According to mBEEF, Co3CuAl4 (space group P2/m) (+1.2% uniaxial strain along [001]) has a DOS within ~0.2 eV of EF of 0.477 states/eV per atom, an E_strain of 1.303 meV/atom and an applied uniaxial stress (σ > 0 for tension) of 3.258 GPa.

At the PBEsol+SOC level, MgZrCu (space group P4/nmm) shows a DOS within ~0.2 eV of EF of 0.462 states/eV per atom.

According to PBEsol, YAu2Zn5 (space group Immm) has a DOS within ~0.2 eV of EF of 0.354 states/eV per atom.

According to r2SCAN+SOC, Y4AsC2Se (space group P2/m) has a DOS within ~0.2 eV of EF of 0.435 states/eV per atom.

At the GFN1-xTB (tight binding) level, 1T-NbS2 (-2.4% uniaxial strain along [1-100]) shows a DOS within ~0.2 eV of EF of 1.068 states/eV per atom, a Fermi-surface average of vF of 2.237 10⁵ m/s, an E_strain of 2.451 meV/atom and an applied uniaxial stress (σ > 0 for tension) of -2.397 GPa.

At the revTPSS level, Hf2CrAg (space group P4/mmm) shows a DOS within ~0.2 eV of EF of 0.908 states/eV per atom and a Fermi-surface average of vF of 3.210 10⁵ m/s.

At the LDA level, TiNbZn4 (space group F-43m) shows a DOS within ~0.2 eV of EF of 1.133 states/eV per atom.

At the revTPSS level, SrZrNi2Sb2 (space group R3m) shows a DOS within ~0.2 eV of EF of 0.234 states/eV per atom.

At the PBEsol level, PbCdTe2 (space group P4/mmm) shows a DOS within ~0.2 eV of EF of 0.352 states/eV per atom.

According to r2SCAN, Y3Ir2AgIn3 (space group P-62m) (at 8 GPa) has a DOS within ~0.2 eV of EF of 0.583 states/eV per atom.

According to PBEsol, RbSmO2 (space group R-3m) (-1.5% uniaxial strain along [0001]) has a DOS within ~0.2 eV of EF of 1.595 states/eV per atom, a Fermi-surface average of vF of 0.527 10⁵ m/s, a spin polarization near EF of 100 %, a maximum local spin moment of 5.033 Bohr magnetons, an E_strain of 1.593 meV/atom and an applied uniaxial stress (σ > 0 for tension) of -1.737 GPa.

According to r2SCAN, CuCdGe2As4 (space group I-4) (+1.2% biaxial strain in the (001) plane) (remark: doubtful: the average over energy may be far from the value at the Fermi level itself, and can even change the other way) has a DOS within ~0.2 eV of EF of 0.473 states/eV per atom.

According to HSE06, Sc2PdSi2 (space group C2/m) (+2.4% uniaxial strain along [001]) (remark: doubtful: the average over energy may be far from the value at the Fermi level itself, and can even change the other way) has a DOS within ~0.2 eV of EF of 0.554 states/eV per atom.

At the PBEsol+SOC level, Cd6Cu (space group R-3) (on the lattice of Ag6Cu) shows a DOS within ~0.2 eV of EF of 0.321 states/eV per atom.

At the r2SCAN level, In2Pb (space group Fm-3m) (remark: doubtful) shows a DOS within ~0.2 eV of EF of 0.264 states/eV per atom.

According to rSCAN, Ti5Mg2 (space group C2/m) has a DOS within ~0.2 eV of EF of 1.250 states/eV per atom.

According to MS-B86bl, Pd5Al (space group Cmmm) (remark: doubtful: the average over energy may be far from the value at the Fermi level itself, and can even change the other way) has a DOS within ~0.2 eV of EF of 0.873 states/eV per atom.

At the PBEsol level, Ta3TiC2Ge2 (space group P3m1) shows a DOS within ~0.2 eV of EF of 0.441 states/eV per atom, a modulus of rigidity (Hill average) of 97.04 GPa, an E_VRH of 251.8 GPa, a second-order elastic constant C11 of 287.5 GPa, a second-order elastic constant C12 of 148.6 GPa and a second-order elastic constant C13 of 173.5 GPa.

At the PBEsol level, Rh3Zn2As (space group P-3m1) shows a DOS within ~0.2 eV of EF of 0.390 states/eV per atom.

According to SOGGA, RbKNaAgF6 (space group F-43m) has a DOS within ~0.2 eV of EF of 0.897 states/eV per atom.

At the LDA level, Hf2O3 (space group C2/m) (+1.5% uniaxial strain along [010]) shows a DOS within ~0.2 eV of EF of 0.366 states/eV per atom.

According to r2SCAN, Pd6InGe (space group Fmmm) has a DOS within ~0.2 eV of EF of 0.447 states/eV per atom.

According to PBEsol, MnIr2Al4 (space group R-3m) has a DOS within ~0.2 eV of EF of 0.327 states/eV per atom, a spin polarization near EF of -19.30 %, a modulus of rigidity (Hill average) of 78.40 GPa, an E_VRH of 203.9 GPa, a second-order elastic constant C11 of 300.6 GPa and a second-order elastic constant C12 of 138.9 GPa.

According to rSCAN, Sc6In2N (space group Fm-3m) (+1.5% biaxial strain in the (111) plane) has a DOS within ~0.2 eV of EF of 0.999 states/eV per atom.

At the MS-B86bl level, Nb2AuC (space group P6_3/mmc) (+3% biaxial strain in the (11-20) plane) shows a DOS within ~0.2 eV of EF of 0.526 states/eV per atom.

At the MS-PBEl level, Li7Cu (space group Cmmm) shows a DOS within ~0.2 eV of EF of 0.364 states/eV per atom.

At the BEEF-vdW level, GdRhGa (space group P-62m) (on the lattice of LaRhGa) shows a DOS within ~0.2 eV of EF of 0.799 states/eV per atom, a spin polarization near EF of -4.71 % and a maximum local spin moment of 6.775 Bohr magnetons.

At the PBEsol level, IrNi4 (space group Immm) shows a DOS within ~0.2 eV of EF of 1.730 states/eV per atom, a spin polarization near EF of -20.52 % and a maximum local spin moment of 0.512 Bohr magnetons.

At the r2SCAN level, Na2ScMnO4 (space group P2/m) shows a DOS within ~0.2 eV of EF of 0.049 states/eV per atom, a spin polarization near EF of 100 % and a maximum local spin moment of 3.724 Bohr magnetons.

According to PBEsol, Sr2Pt4AgSb3 (space group P-4m2) (-3% uniaxial strain along [001]) (remark: doubtful) has a DOS within ~0.2 eV of EF of 0.371 states/eV per atom.

According to optB88-vdW, Nb2Mo5 (space group C2/m) has a DOS within ~0.2 eV of EF of 0.529 states/eV per atom.

According to r2SCAN+rVV10, V3WC4 (space group P4/mmm) has a DOS within ~0.2 eV of EF of 0.523 states/eV per atom.